First-principles data

| Crystal | Space group | System | Theory | Remark | Result |
|---|---|---|---|---|---|
| oxidation of the Si–H bond in the silicon cluster model SiH(SiH$_{3}$)$_{2}$–H by HO$_{2}$⁻ in aqueous solution | - | 1 further explicit water, etchant at 1 mol/L, multistep oxidation | ωB97M-V/C-PCM//B3LYP-D4 | this method missed its lab check; the change with temperature is unreliable; probably too high, as this functional overestimates saddles with a long O-O bond; with so few waters the separated reactants lie too high, so the etchant seems too reactive | per-bond log10 TST rate (rate in s⁻¹) for 1 M etchant at T = 80 °C 3.3 |
| silicon (Si) | No. 227 | Ti on an interstitial site at the 90° Lomer dislocation, Burgers vector 1/2⟨110⟩, line along ⟨110⟩, glide plane (001), core structure: 5/7 ring, one defect per 15.4 Å of line | DFT-r2SCAN | the crystal between the cell's cores is strongly sheared | shortest interatomic distance from Ti in the bulk crystal (charge state +1) 2.47 Å; q_Löwdin(Ti), bulk, defect charge +1 0.51 e; Hirshfeld magnetic moment of Ti in the bulk in charge state +1 1.41 μ_B |
| threefold-coordinated C atom (Si_3≡C•) near the interface of SiO$_{2}$ on polar 4H-SiC faces | - | 0.8 Å into the 4H-SiC from interface 2, the C face, (000-1), of 4H-SiC against SiO2, total charge +1, reaction: C-H + H on an anion → bare C + H2 | HISS | one path at one site in one model; the same calculation in HSE06 missed its lab check | energy of the initial state relative to the neutral dangling bond alone, H2 in the gas and a hole at the valence edge of 4H-SiC -3.69 eV; energy of the transition state relative to the neutral dangling bond alone, H2 in the gas and a hole at the valence edge of 4H-SiC 0.44 eV; energy of the final state relative to the neutral dangling bond alone, H2 in the gas and a hole at the valence edge of 4H-SiC 0.04 eV |
| the gas-phase reaction Ta(O)Me3 → Ta(O)Me2 + Me | - | - | PBE0-D3(BJ) | - | r(Ta-C), leaving ligand, reactant geometry 2.144 Å; total WMBO to the leaving ligand 0.89; relaxed force constant of the breaking bond 227 N/m; net charge on the dissociating ligand in the undissociated reactant from Bader analysis -0.49 e; electronic dissociation energy to unrelaxed fragments 387 kJ/mol |
| step in which adsorbed TaF$_{5}$ and adsorbed AlH$_{2}$ react to give adsorbed TaF$_{4}$ and adsorbed AlH$_{2}$F on Al-terminated Al$_{3}$Ta(110) | - | - | RPBE//rev-vdW-DF2 | this method puts whole depositions too far uphill | reaction energy with each species adsorbed separately -0.87 eV |
| extra Ca atom in H-free amorphous silicon oxycarbide with 9% C | - | ground-state site in each structural model, averaged over models | PBEsol on r2SCAN geometries | not checked against measurements; the glass is a bond-switching model; charge or spin leaves the guest in some cells; a charge between them is left out, as it didn't stay on the guest | (+2/0) transition level above the valence band 2.57 eV |
| Ni(dmap)2 adsorbed on Si-terminated NiSi2(111) | - | dmap: 1-dimethylamino-2-propoxide | r2SCAN+rVV10//rev-vdW-DF2 | the same calculation in rev-vdW-DF2 missed its lab check | surface binding energy of the adsorbate, E$_{b}$ (negative if bound) -1.72 eV; formation energy referenced to solid Ni and gas-phase CH$_{4}$, H$_{2}$O, NH$_{3}$ and H$_{2}$ 9.10 eV |
| sapphire (alumina) | - | Mo replacing Al, charge state +3 | DFT-r2SCAN | - | off-center displacement of Mo 0.02 Å |
| hydroxylated m-HfO$_{2}$(001) slab with 7.6 bridge-bonded OH per nm² of surface | - | C atom (in C6H17HfN2O; bonded to 3 H and C; one of 2 alike) of the adsorbed product of the step O-Hf(NEtMe)3* + H2O → O-Hf(NEtMe)2(OH)* + HNEtMe (earlier: Hf(NEtMe)4 binds at O-H and loses NEtMe as HNEtMe), at a coverage of 0.95/nm² | r2SCAN ΔSCF on r2SCAN+rVV10 geometries | not checked against measurements; the product may have lower forms | carbon 1s core-electron binding energy shift (ΔCEBE) from the C site with 3 H and one C as bonded neighbours in an isolated TEMAH molecule -0.56 eV; initial-state part of the C 1s shift (relative to C bonded to 3 H and C in gaseous Hf(NEtMe)4) 0.39 eV; final-state (screening) part of the C 1s shift (relative to C bonded to 3 H and C in gaseous Hf(NEtMe)4) -0.95 eV |
| 3C-SiC | F-43m | Ca on C's site | DFT-r2SCAN | - | net atomic charge of Ca from Bader analysis, defect charge state +4 1.30 e; net atomic charge of Ca from Bader analysis, defect charge state +3 1.28 e; net atomic charge of Ca from Bader analysis, defect charge state +2 1.25 e; net atomic charge of Ca from Bader analysis, defect charge state +1 1.19 e; net atomic charge of Ca from Bader analysis, defect charge state 0 1.18 e |
| anation of [Al(H$_{2}$O)$_{6}$]³⁺ by H$_{2}$NSO$_{3}$⁻ in aqueous medium to yield [Al(H$_{2}$NSO$_{3}$)(H$_{2}$O)$_{5}$]²⁺ and H$_{2}$O | - | ligand, in any protonation state: sulfamate | PBE0-D3(BJ)/SMD//B3LYP-D4 with 12 explicit outer waters | the same calculation in ωB97M-V/SMD missed its lab check; the method's mean absolute error on like measurements is 2.2 log units | log10 of the stability constant at 25 °C -0.4 |
| gas-phase dissociative ionization e⁻ + Al(NMe2)3 → Al(NMe2)2 + NMe2⁺ + 2 e⁻ | - | - | PBE0-D3(BJ)//ωB97X-D3(BJ) | not checked against measurements; a ground state's spin is unsure; the ion is taken intact, though it has a lower isomer | thermochemical onset at 0 K 12.43 eV |